Calculated properties

monoclinic FMn2O3 (C2) by r²SCAN+U -> nearest neighbours (Mn–O) 1.86 Å, nearest neighbours (Mn–F) 1.96 Å
Sr3PtZn (P21/m) by DFT-r2SCAN -> elastic constant (C46) -2.5 GPa
Li2MnP4O12 (Pnma) by r²SCAN+U -> electrons per atom (filled shells, Mn 3d) 5.1, band centre from the valence band top (filled shells, Mn 3d) -1.73 eV, electrons per atom (filled shells, P 3p) 1.1, band centre from the valence band top (filled shells, P 3p) -6.73 eV, electrons per atom (filled shells, O 2p) 4.9, band centre from the valence band top (filled shells, O 2p) -4.22 eV
trigonal AtSbTe (P3m1) by r²SCAN+rVV10 -> hole mass (in the ab plane) 0.48 m_e, hole mass (along c) 0.52 m_e
Cs3IF2 (Immm) by r²SCAN+rVV10 shifted to the HSE06 gap -> refractive index at 589 nm (along a) 1.66, refractive index at 589 nm (along b) 1.66, refractive index at 589 nm (along c) 1.64
MgAs4 (P21/c) by DFT-r2SCAN -> formation energy -0.30 eV per atom; vs measured: MgAs4 (P41212): formation enthalpy -126 kJ/mol (298 K)
triclinic AlGaMgSeTe3 (P1) by r²SCAN+rVV10 -> nearest neighbours (Al–Se) 2.41 Å, nearest neighbours (Ga–Se) 2.45 Å, nearest neighbours (Mg–Se) 2.59 Å, nearest neighbours (Al–Te) 2.62 Å
tetragonal AsNaZn (P4/nmm) by DFT-HSE06 -> computed least direct gap 1.22 eV, computed band gap with spin-orbit coupling 1.13 eV